Simulation summary

According to HSE06 ΔSCF on r2SCAN geometries, the O atom (of those within 4 Å) whose 1s level changes most at an O vacancy (charge +2) in amorphous phase of In-Ga-Zn-O with 5:1:6 cation stoichiometry (remark: not checked against measurements; a learned potential made the glass; some sites aren't minima in HSE06; some sites include a lasting rearrangement of the glass) has a site-to-site variation (1σ) in the O 1s core-level shift across 16 sites of 0.52 eV.